Compound & Space group & Method & E_form [eV atom⁻¹] \\
\hline
AuClF & P-1, No. 2 & r2SCAN+rVV10 & -0.72 \\
Er2V2O7 & Fd-3m & r2SCAN+U & -3.25 \\